Pb<sub>3</sub>CdSSe<sub>3</sub> in Imm2, orthorhombic, 2D sheet, thickness 1 layer by r2SCAN+rVV10 → mean distance to the nearest neighbour 2.750 Å, height between the outermost atoms 3.270 Å, lattice constant a 4.177 Å, lattice constant b 8.400 Å
MgCuAs, (11-20) film, about 8 Å thick (on the ordered crystal's own axes), with Cd for the outermost Mg by DFT-PBEsol → mean distance to the nearest neighbour 2.475 Å, height between the outermost atoms 6.944 Å, distance from a replaced site to the nearest atom of the rest of the film 2.665 Å
TlNO<sub>2</sub> in P3<sub>1</sub>21, trigonal, (10-10) surface plane, 6.4 Å thin film by DFT-HSE06 → mean distance to the nearest neighbour 1.623 Å, distance between the film's outermost nuclei 5.905 Å, shortest distance between two atoms 1.229 Å
Ta<sub>2</sub>AgAl<sub>3</sub> in P6<sub>3</sub>/mmc, hexagonal, (10-10) surface plane, 4.5 Å thin film by DFT-r2SCAN → mean distance to the nearest neighbour 2.593 Å, distance between the film's outermost nuclei 3.378 Å, shortest distance between two atoms 2.461 Å
SrZn in Pnma, orthorhombic, (001) surface plane, 6.2 Å thin film by DFT-r2SCAN → mean distance to the nearest neighbour 2.853 Å, distance between the film's outermost nuclei 4.549 Å, shortest distance between two atoms 2.561 Å
ScRhPtSn in I-4m2, (100) surface, 4.2 Å film by DFT-r2SCAN → mean distance to the nearest neighbour 2.524 Å, distance between the film's outermost nuclei 2.585 Å, shortest distance between two atoms 2.364 Å
orthorhombic WP, (110) surface plane, 8.4 Å thin film by DFT-r2SCAN → mean distance to the nearest neighbour 2.383 Å, distance between the film's outermost nuclei 8.328 Å, shortest distance between two atoms 2.294 Å
In3Al2P5 in C2/m, (010) surface, 7.5 Å film by DFT-r2SCAN → mean distance to the nearest neighbour 2.477 Å, distance between the film's outermost nuclei 5.925 Å, shortest distance between two atoms 2.348 Å
Sc4PtCu2Al in R-3m, (11-20) surface, 4.6 Å film by DFT-r2SCAN → mean distance to the nearest neighbour 2.645 Å, distance between the film's outermost nuclei 2.952 Å, shortest distance between two atoms 2.621 Å
Zr3MoC2N2 in Cm, (010) surface, 6.4 Å film by DFT-r2SCAN → mean distance to the nearest neighbour 2.073 Å, distance between the film's outermost nuclei 4.840 Å, shortest distance between two atoms 1.924 Å
Hf<sub>5</sub>CN<sub>4</sub> in C2/m, monoclinic, (110) surface plane, 9.1 Å thin film by DFT-r2SCAN → mean distance to the nearest neighbour 2.146 Å, distance between the film's outermost nuclei 8.119 Å, shortest distance between two atoms 2.009 Å
LiTaO<sub>2</sub> in P6<sub>3</sub>/mmc, hexagonal, (11-20) surface plane, 5.8 Å thin film by DFT-r2SCAN → mean distance to the nearest neighbour 1.958 Å, distance between the film's outermost nuclei 4.257 Å, shortest distance between two atoms 1.934 Å
Pt<sub>2</sub>AgZn<sub>2</sub> in P4/mbm, tetragonal, (100) surface plane, 3.7 Å thin film by DFT-r2SCAN → mean distance to the nearest neighbour 2.565 Å, distance between the film's outermost nuclei 2.228 Å, shortest distance between two atoms 2.533 Å
ordered ScTa<sub>0.5</sub>Nb<sub>0.5</sub>Ge, (001) surface slab, approx. thickness 15 Å, Ti instead of the outermost Sc by DFT-PBEsol → mean distance to the nearest neighbour 2.759 Å, height between the outermost atoms 11.79 Å, distance from a replaced site to the nearest atom of the rest of the film 2.750 Å
Na<sub>3</sub>NbSe<sub>4</sub> in I-43m, cubic, (001) surface plane, 18.4 Å thin film by DFT-HSE06 → mean distance to the nearest neighbour 2.641 Å, distance between the film's outermost nuclei 17.87 Å, shortest distance between two atoms 2.389 Å
Ni<sub>7</sub>GaP<sub>2</sub> in I4/mmm, tetragonal, (100) surface plane, 5.4 Å thin film by DFT-r2SCAN → mean distance to the nearest neighbour 2.239 Å, distance between the film's outermost nuclei 3.728 Å, shortest distance between two atoms 2.165 Å